{"compound": "low-density amorphous InGaZnO4 (5.24 g/cm³)", "system": "O atom (bonded to 2 Ga and 1 Zn; 2.95 Å from the defect) at an O vacancy holding one H (charge +1; as H on metal; the missing O was bonded to 2 Ga and 1 Zn; nearest metals Ga at 1.8 Å, Zn at 2.0 Å, Ga at 2.7 Å, Zn at 3.1 Å and Zn at 3.6 Å)", "method": "HSE06 on r2SCAN geometries", "remark": "such values missed their lab check; a learned potential made the glass", "¹⁷O quadrupole coupling C_Q (eQV_zz/h) [MHz]": -5.48}